DFT results

r2SCAN meta-GGA predicts that an O atom (neighbours Ga at 1.84 Å (which has 4 O), Ga at 1.96 Å (5 O), In at 2.11 Å (5 O); 2.43 Å from the defect) at an O vacancy (charge +2; the missing O was bonded to 1 In, 1 Ga and 1 Zn; nearest metals In at 2.5 Å, Zn at 2.7 Å, Ga at 2.8 Å, Zn at 3.0 Å and In at 3.1 Å) in a-InGaZnO4 at a low density of 5.24 g/cm³ (remark: not checked against measurements; a learned potential made the glass; without the cell's charged background, about 0.2 eV higher per unit of positive charge; with the core hole its sign may differ) has an initial-state O 1s binding-energy shift (relative to its element's mean in the defect-free film) of 0.81 eV and an initial-state O 1s binding-energy shift (relative to the same atom without the defect) of 0.65 eV.

rev-vdW-DF2 gives the band of the bend of SiH bonded to Cl and two Si (the higher in wavenumber of 2 such; one mode per cell) at the reacting site before the step Cl* + H* → HCl(g) (with one atom from each of two neighbouring top atoms that aren't dimerised (SiH-Cl and GeH-H); each site atom also has an outer H) on Si (001) (2×1 phase, H-capped elsewhere) (slab model with a cell area of 2.4 nm²) (remark: not checked against measurements) an infrared intensity (per cell, field normal to the surface) of 14 km/mol.

DD-PBE0 + transition-state theory with r²SCAN prefactors predicts that an O vacancy in amorphous In-Ga oxide (In:Ga = 1:2) (180-atom sample no. 4) (remark: a learned potential made the glass; not checked against measurements; corrected for the glass's own relaxation) has an activation energy of the defect's diffusivity (charge +2, 100 to 400 °C) of 1.32 eV and a log10 of the diffusivity's Arrhenius prefactor in cm²/s (charge +2, 100 to 400 °C) of -1.2.

r²SCAN-D4//PBE0-D3(BJ) predicts that the gas-phase reaction Zr(N(CH3)2)3Cp → Zr(N(CH3)2)2(CH3N)Cp + CH3 (remark: not checked against measurements) has a reaction enthalpy at 298 K of 295.0 kJ/mol.

r2SCAN meta-GGA predicts that O substituting for N at the (11-21) twin boundary in WC-type TaN (substituting on the most compressed N site, one solute atom per 0.66 nm²) (remark: not checked against measurements) has a segregation energy from a substitutional site in bulk TaN (negative if bound) of -0.01 eV.

r²SCAN on r²SCAN+rVV10 geometries gives Ca substituting for Al at the 180° domain wall on (10-10) in wurtzite AlN (zigzag inversion domain boundary (IDB*), charge state q = -1, one defect per 185 Å² of wall, planar wall motion) (remark: not checked against measurements) a barrier for the same area of wall without the defect of 6.017 eV.

HSE06 on r²SCAN geometries gives GaAs (F-43m) with Zn on 6.25% of the Ga sites (1.4×10²¹ cm⁻³) (periodic array of neutral dopants, at the undoped r2SCAN lattice, no spin-orbit coupling) (remark: not checked against measurements) a dopant scattering potential for holes (rms matrix element times cell volume, between states 0.78 Å⁻¹ apart and 0.29 eV from the band edge) of 60 eV Å³.

transition-state theory on r²SCAN+rVV10 gives the reaction O-H* + Hf(NEtMe)4 → O-Hf(NEtMe)3* + HNEtMe (Hf(NEtMe)4 = tetrakis(ethylmethylamido)hafnium) at a full inhibitor layer of acetic acid (bound by AcOH + OH* → C2H3O2* + H2O; 3.4 per nm²), less one molecule per cell, on amorphous SiO2 with 4.1 OH/nm² (1.45 nm² supercell, gas pressure 10 Pa) (remark: not checked against measurements; from a constrained structure, not a true saddle; one patch of a glass that a learned potential made; the slab has a lower form; with estimated vibrations) a Arrhenius activation energy of the reaction from the adsorbed state (250 °C) of 0.11 eV, a log10 of the prefactor of the reaction from the adsorbed state in s⁻¹ (250 °C) of 13.1, a log10 of the rate constant of the reaction from the adsorbed state in s⁻¹ (250 °C) of 12.0, a log10 of the reverse rate constant in s⁻¹ (250 °C) of -1.8 and a log10 of the reaction probability per collision (250 °C) of -4.6.

transition-state theory on rev-vdW-DF2//r²SCAN+rVV10 (no better than guessing on published processes) predicts that the initial uptake of MoCl5 after the inhibitor butylphosphonic acid (100 Pa; a layer with a one-molecule gap in each cell wherever it stays) on bare C54-TiSi2(001) versus amorphous SiO2 with 4.1 OH per nm² (precursor at 10 Pa) (remark: this method missed its lab check on sticking probabilities; first steps on ideal surfaces, not a film's selectivity; one patch of a glass that a learned potential made; the slab has a lower form; this approach missed its lab check on selectivity) has a log10 of the uptake rate on TiSi2(001) over that on SiO2 (250 °C) of 0.9.

optB88-vdW//r²SCAN+rVV10 predicts that the reaction Ru(tmm)(CO)3 → Ru(tmm)(CO)2* + CO* (with further changes of bonds; Ru(tmm)(CO)3 = tricarbonyl(trimethylenemethane)ruthenium) on bare C54-TiSi2(001) (1.57 nm² cell) (remark: r2SCAN+rVV10 missed its lab check on barriers; a higher saddle may lie on the way; other bonds change too; the slab has a lower form) has an activation barrier (from the adsorbed state) of 0.46 eV and a transition-state energy (relative to the separated reactants) of -2.18 eV.

ωB97X-D3(BJ) gives gaseous TaH2Cl2⁺ (singlet, cation of: dichlorodihydridotantalum) a Hirshfeld charge on the Ta atom of 0.91 e, a Hirshfeld charge on each H atom of -0.05 e and a Hirshfeld charge on each Cl atom of 0.09 e.

HISS gives interstitial O in amorphous Ga-Zn oxide (Ga:Zn = 5:1) (at a site where it rests at charge 0 as a peroxide ion, with O bonded to Ga at 2.06 Å, Ga at 2.07 Å, and O bonded to Ga at 1.93 Å, Ga at 2.06 Å) (remark: a learned potential made the glass; not checked against measurements, and a related check on crystals missed; a single hole may be bound too weakly; one site in one model) a transition level below conduction band (0/-1) of 1.39 eV, a transition level below conduction band (-1/-2) of 2.79 eV, a transition level above valence band (0/-1) of 2.91 eV and a transition level above valence band (-1/-2) of 1.51 eV.